DFT results

Compound; Space group; Case; Theory; Remark; Result
TaTi5O12 (tantalum titanium oxide); C2/m, #12; -; WC; -; electronic density of states near the Fermi level (within about 0.4 eV) 0.461 states/eV per atom
Sr2PdZnAl6; R-3; In substituting for Al, 1 in 24; OFR2; -; electronic density of states near the Fermi level (within about 0.4 eV) 0.287 states/eV per atom
Ge10Si3C3; P3m1, #156; neutral germanium vacancy defect (Vac_Ge) (site 3 of 10), supercell size: 48 atoms; PBEsol; doubtful: a label or description may not fit the structure that was computed; electronic density of states near the Fermi level (within about 0.4 eV) 0.185 states/eV per atom
Ir2NiCu2Al3; Cmm2; neutral Ir-on-Cu antisite, 32-atom cell; MS-B86bl; -; electronic density of states near the Fermi level (within about 0.4 eV) 0.508 states/eV per atom
Ag9In2Bi; P4/mmm; neutral In vacancy, 24-atom cell; r²SCAN+SOC; -; electronic density of states near the Fermi level (within about 0.4 eV) 0.293 states/eV per atom
Ag-Zn-Al compound Ag2Zn3Al2; C2/m, #12; neutral zinc vacancy defect (Vac_Zn) (next to 4 Ag, 3 Al and 5 Zn), supercell size: 28 atoms; HSE06; -; electronic density of states near the Fermi level (within about 0.4 eV) 0.274 states/eV per atom
Zr2IBr5; Amm2; Te substituting for I, 1 in 4; rVV10; -; electronic density of states near the Fermi level (within about 0.4 eV) 0.428 states/eV per atom
WMoO4; C2/m; -; HSE12s; -; electronic density of states near the Fermi level (within about 0.4 eV) 0.113 states/eV per atom
IrPt3Ge4; Pm; neutral Ge vacancy (next to 2 Ge, 1 Ir and 5 Pt), 32-atom cell; r²SCAN; -; electronic density of states near the Fermi level (within about 0.4 eV) 0.266 states/eV per atom
Mg-Sc-Rh compound Mg3Sc4Rh; P4/mmm, #123; -; PBEsol; -; "electronic density of states near the Fermi level (within about 0.4 eV) 0.948 states/eV per atom; spin polarization ratio near the Fermi energy 2.39 %; highest spin moment of any atom 0.085 μB"
Cu-In-Al compound CuInAl; Ima2, #46; -; LDA; -; electronic density of states near the Fermi level (within about 0.4 eV) 0.347 states/eV per atom
Hf2TiNbSi8; Pm; -; r²SCAN+SOC; -; electronic density of states near the Fermi level (within about 0.4 eV) 0.337 states/eV per atom